| Compound | Symmetry | Case | Functional | Remark | Substitution energy [eV] |
|---|---|---|---|---|---|
| ordered In0.25Ga0.25Al0.5N | P-42m | point defect Ti_Ga, 1 of 4 replaced | DFT (PBEsol) | - | -0.63 |
| HfPt2SeTe5 | P3m1 | point defect P_Te (site 4 of 5), 1 of 20 replaced | PET-OMAD-S (machine-learned potential) | doubtful: it includes the strain energy of another functional's geometry | 0.44 |
| rutile-type ZrO2 | P42/mnm | Y substituting for Zr, 1 in 8 | DFT (PBE) | doubtful: it includes the strain energy of another functional's geometry | 2.23 |
| gallium monophosphide (GaP) | R-3m | point defect Ge_P, +0.75% biaxial strain in the (0001) plane, 1/14 doping | SCAN | doubtful: it includes the strain energy of another functional's geometry | 1.31 |
| ordered CdS0.5Se0.5 | P3m1 | point defect Sb_Se (site 1 of 3), 1 of 9 replaced | MACE-MPA-0 (machine-learned potential) | - | 1.78 |
| ordered WSe0.5Te1.5 | Pm | point defect As_Te (site 1 of 6), 1 of 12 replaced | rev-vdW-DF2 | doubtful: it includes the strain energy of another functional's geometry | 0.56 |
| ordered Sn0.5Ge0.5O2 | Cmmm | point defect Al_Ge, 1 of 4 replaced | PBEsol+D3(BJ)-ATM | - | -1.56 |
| ordered Ga0.75Al0.25As0.75Sb0.25 | Amm2 | point defect Pb_Al, 1 of 4 replaced | DFT (PBEsol) | doubtful | 1.46 |
| SbVSe4 | P-6m2 | point defect Ti_V, at a (0001) biaxial strain of +2% (ordered structure's axes), site fraction 1/4 | rev-vdW-DF2 | - | -1.17 |
| tetragonal strontium hafnium oxide | I4/mcm | point defect Ba_Sr, 1 of 8 replaced | DFT (PBE) | doubtful | 0.10 |
| NiPS | P213 | Br substituting for S, 1 in 8 | DFT (LDA) | doubtful: it includes the strain energy of another functional's geometry | 1.38 |
| tantalum(IV) selenide (TaSe2) | P63/mmc | vanadium incorporated on the Ta sublattice, 1 of 8 replaced | PBE+D3(BJ) | - | 0.39 |
| L12 Ag3In | - | point defect Sn_In, 1 of 8 replaced | PET-MAD-S 1.6 (machine-learned potential) | - | 0.32 |
| ordered Sn0.125Si0.375Ge0.5 | Amm2 | point defect Ga_Sn, -2% biaxial strain in the (001) plane, 1/4 doping | DFT (PBE) | - | -0.34 |
| WThB4 | Cmmm | barium on the thorium site, 1 in 4 | DFT (r2SCAN) | - | 3.25 |
| TaMo3S8 | P-6m2 | point defect P_S (site 1 of 4), 1 of 24 replaced | r2SCAN+D3(BJ) | - | 2.33 |
| CdZn5O6 | Pmm2 | point defect Ni_Zn (site 1 of 3), 1 of 10 replaced | vdW-DF-cx | doubtful: it includes the strain energy of another functional's geometry | 2.47 |
| MoSeTe | P-3m1 | point defect P_Te, at a (0001) biaxial strain of +1.2% (ordered structure's axes), site fraction 1/8 | rev-vdW-DF2 | - | 0.39 |
| CaAu2Cd | Fm-3m | point defect Ag_Au, 1 of 16 replaced | DFT (LDA) | doubtful: it includes the strain energy of another functional's geometry | 0.60 |
| YRu2Si2 | I4/mmm | La substituting for Y, 1 in 5 | DFT (PBEsol) | - | 0.28 |
| TaMoSe4 | P-6m2 | point defect Cl_Se (next to 3 Mo), 1 of 16 replaced | DFT (r2SCAN) | doubtful: it includes the strain energy of another functional's geometry | 0.39 |
| Sc5AlN6 | C2/m | point defect Hf_Sc (site 1 of 3), 1 of 15 replaced | DFT (LDA) | doubtful | -0.65 |
| GeSi3C3Sn | P3m1 | point defect In_Ge, 1 of 4 replaced | DFT (PBE) | doubtful | 0.77 |
| rhenium(VI) oxide (ReO3) | P6322 | point defect Nb_Re, +1.5% biaxial strain in the (0001) plane, 1/6 doping | DFT (r2SCAN) | - | -3.44 |